Calculated properties

[ωB97M-V//r²SCAN+rVV10] CoCp(CO)2 adsorbed on dried amorphous SiO2, with strained, exposed Si and 1.4 free OH per nm², molecular adsorbate, areal density 0.69 nm⁻² (remark: the same calculation in r2SCAN+rVV10 missed its lab check; one small patch, and a learned potential made the glass; the surface is metastable, as it has a lower form; at best metastable, as a reacted form is lower in r2SCAN+rVV10): energy of adsorption, negative when adsorption is favorable = -0.86 eV
[r²SCAN+rVV10] OCH3/hydroxylated α-Al2O3(0001), bridging OH density 15.3 nm⁻², molecular adsorbate, areal density 0.73 nm⁻² (remark: not checked against measurements): energy of adsorption, negative when adsorption is favorable = -0.52 eV
[rev-vdW-DF2] Ru(10-15) with adsorbed CH3NC(CH3)NCH2 (remark: this method missed its lab check): Ead (negative = bound) = -3.74 eV, formation energy relative to CH4(g), NH3(g) and H2(g) = 2.40 eV
[r²SCAN+rVV10] SiPh(OMe)3 adsorbed on hydroxylated anatase TiO2(001), with 4.7 terminal OH per nm², molecular adsorbate, areal density 0.39 nm⁻² (remark: not checked against measurements; the real surface's reconstruction is left out): energy of adsorption, negative when adsorption is favorable = -1.58 eV
[HSE06-D3//r²SCAN+rVV10] aniline adsorbed on Si(100)-(2×1), with one Cl on each dimer atom, molecular adsorbate, areal density 0.85 nm⁻² (remark: not checked against measurements): energy of adsorption, negative when adsorption is favorable = -0.41 eV
[rev-vdW-DF2] nitrogen atom bound to the bare platinum(111) surface, 0.94 adsorbates per nm² (remark: the same calculation in r2SCAN+rVV10 missed its lab check): energy of adsorption, negative when adsorption is favorable = -4.93 eV, ΔE_ads relative to ½ N2(g) = 0.23 eV
[r²SCAN+rVV10] dicobalt hexacarbonyl tert-butylacetylene adsorbed on W(110), with half a layer of O in threefold hollows (2×1), molecular adsorbate, areal density 0.59 nm⁻² (remark: not checked against measurements; a bond of the surface opens): energy of adsorption, negative when adsorption is favorable = -2.68 eV
[RPBE-D3//r²SCAN+rVV10] EtOH adsorbed on Ge(100)-(2×1), with one Cl on each dimer atom, molecular adsorbate, areal density 0.78 nm⁻² (remark: not checked against measurements): energy of adsorption, negative when adsorption is favorable = -0.29 eV
[RPBE//rev-vdW-DF2] Mo(CH2CHCH2)Cp(CO)2 adsorbed on Mo(110) precovered with 4.6 NH per nm², 1.75 nm² of surface per periodic cell (remark: the same calculation in rev-vdW-DF2 missed its lab check on clean surfaces): Ead (negative = bound) = -1.74 eV
[HSE06-D3//r²SCAN+rVV10] Zr(NEtMe)4 adsorbed on β-Si3N4(0001) with 6.0 F and 6.0 NH per nm², coverage 0.67 per nm², intact (remark: not checked against measurements): energy of adsorption, negative when adsorption is favorable = -0.84 eV
[RPBE//rev-vdW-DF2] CH3NC(CH3)NCH2 adsorbed on Al/Sc-terminated Al3Sc(111) precovered with 12.1 N per nm², 1.16 nm² cell (remark: the same calculation in rev-vdW-DF2 missed its lab check on clean surfaces; the surface itself rearranges; the layer has a lower arrangement that the search missed; may include a further rebuilding of the surface): Ead (negative = bound) = -3.03 eV, ΔE_ads relative to the clean surface (positive = weaker adsorption) = -1.33 eV
[rev-vdW-DF2//r²SCAN+rVV10] ZnMe2 adsorbed on amorphous InGaZnO4 with 6.9 OH per nm², molecular adsorbate, areal density 0.86 nm⁻² (remark: not checked against measurements; one small patch, and a learned potential made the glass; the surface is metastable, as it has a lower form): energy of adsorption, negative when adsorption is favorable = -0.70 eV
[vdW-DF2] SiH2(NEt2)2 adsorbed on bare Co(0001), coverage 0.68 per nm², intact (remark: the same calculation in r2SCAN+rVV10 missed its lab check; at best metastable, as a reacted form is lower in r2SCAN+rVV10): energy of adsorption, negative when adsorption is favorable = -1.18 eV
[r²SCAN+rVV10//rev-vdW-DF2] F atom adsorbed on the Ir(211) surface (remark: the same calculation in rev-vdW-DF2 missed its lab check): Ead (negative = bound) = -4.19 eV, formation energy relative to HF(g) and H2(g) = -0.52 eV
[ωB97M-V//r²SCAN+rVV10] SiCl4 adsorbed at the bare (010) face of α-MoO3, molecular adsorbate, areal density 0.77 nm⁻² (remark: not checked against measurements): energy of adsorption, negative when adsorption is favorable = -0.36 eV
[r²SCAN+rVV10] SiMe4 adsorbed on bare Cu(111), molecular adsorbate, areal density 1.14 nm⁻² (remark: this method missed its lab check): energy of adsorption, negative when adsorption is favorable = -0.47 eV
[RPA+rSE@PBEsol//r²SCAN+rVV10] SiMe3Cl adsorbed on amorphous HfO2 with 6.7 OH per nm², coverage 0.84 per nm², intact (remark: not checked against measurements; one small patch, and a learned potential made the glass): energy of adsorption, negative when adsorption is favorable = -0.83 eV
[HSE06-D3//r²SCAN+rVV10] W(CO)6 on hydroxyl-covered wurtzite ZnO (10-10) with μ1-OH, bridging OH and H2O densities of 3.0, 3.0 and 3.0 nm⁻², respectively, molecular adsorbate, areal density 0.75 nm⁻² (remark: not checked against measurements): energy of adsorption, negative when adsorption is favorable = -0.60 eV
[r²SCAN+rVV10//rev-vdW-DF2] SiI3OH on Si-terminated h-MoSi2(10-11) (remark: the same calculation in rev-vdW-DF2 missed its lab check): Ead (negative = bound) = -0.83 eV, formation energy relative to H2O(g), SiH4(g), HI(g) and H2(g) = -3.79 eV
[vdW-DF2] MeOH adsorbed on TiN(111), with a full layer of O in the places of the next N, molecular adsorbate, areal density 1.08 nm⁻² (remark: not checked against measurements; the slab relaxes otherwise than in r2SCAN+rVV10; an idealized termination): energy of adsorption, negative when adsorption is favorable = -0.92 eV
[optB88-vdW//rev-vdW-DF2] Ti(C6H6)2 adsorbate on Al3Ti(110), Al-terminated (remark: the same calculation in rev-vdW-DF2 missed its lab check): Ead (negative = bound) = -0.89 eV, formation energy relative to Ti(s), CH4(g) and H2(g) = 11.63 eV
[HSE06-D3//r²SCAN+rVV10] adsorbed H2S on the clean p(2×2)-reconstructed Si0.5Ge0.5(100) surface with buckled dimers, molecular adsorbate, areal density 0.82 nm⁻² (remark: the same calculation in r2SCAN+rVV10 missed its lab check; one random arrangement of the alloy; at best metastable, as a reacted form is lower in r2SCAN+rVV10): energy of adsorption, negative when adsorption is favorable = -1.04 eV
[HSE06-D3//r²SCAN+rVV10] HfCl4 adsorbed on bare rutile GeO2(110), coverage 0.93 per nm², intact (remark: not checked against measurements; depends on the slab's thickness): energy of adsorption, negative when adsorption is favorable = -2.48 eV
[r²SCAN+rVV10] Hf(NEtMe)4 adsorbed on bare β-Ga2O3(010), molecular adsorbate, areal density 0.49 nm⁻² (remark: not checked against measurements; partly dissociated, with a bond stretched by over 18%; the surface is metastable, as it has a lower form; a bond of the surface opens): energy of adsorption, negative when adsorption is favorable = -5.28 eV